When a Cl atom (bonded to Al of the surface) of intact adsorbed SnCl4 on clean α-Al2O3(0001) slab (adsorbate coverage of 0.73 per nm²) is calculated with r2SCAN ΔSCF on r2SCAN+rVV10 geometries (remark: not checked against measurements; partly dissociated, with a bond stretched by over 18%; at best metastable, as a reacted form is lower), the core-level Cl 2p3/2 binding-energy shift (relative to Cl bonded to Sn in gaseous SnCl4) is -2.47 eV, the initial-state part of the Cl 2p3/2 shift (relative to Cl bonded to Sn in gaseous SnCl4) is -1.53 eV and the final-state (screening) part of the Cl 2p3/2 shift (relative to Cl bonded to Sn in gaseous SnCl4) is -0.94 eV. When a Cl atom (in Cl3Ti; bonded to Ti, and to W of the surface; one of 2 alike) of the adsorbed product of the step TiCl4 → TiCl3* + Cl* on bare (110)-oriented tungsten surface (adsorbate coverage of 0.88 per nm²) is calculated with RPBE ΔSCF on r2SCAN+rVV10 geometries (remark: not checked against measurements; the product may have lower forms), the core-level Cl 2p3/2 binding-energy shift (relative to Cl bonded to Ti in gaseous TiCl4, after adding the adsorbate-free surface's work function) is -2.25 eV. When a Cl atom (bonded to Hf, and to Hf of the surface) of intact adsorbed HfCl4 on hydroxylated m-HfO2(-111) with 2.3 terminal OH, 2.3 bridging OH and 2.3 H2O per nm² (adsorbate coverage of 0.76 per nm²) is calculated with PBEsol ΔSCF on r2SCAN+rVV10 geometries (remark: not checked against measurements; a bond of the surface opens), the core-level Cl 2p3/2 binding-energy shift (relative to Cl bonded to Hf in gaseous HfCl4) is -2.16 eV. When a Cl atom (bonded to B; accepting an H bond from O; one of 3 alike) of intact adsorbed BCl3 on α-quartz SiO2(10-10) with 7.6 vicinal OH/nm² (adsorbate coverage of 0.76 per nm²) is calculated with PBEsol ΔSCF on r2SCAN+rVV10 geometries (remark: not checked against measurements), the core-level Cl 2p3/2 binding-energy shift (relative to Cl bonded to B in gaseous BCl3) is -1.86 eV.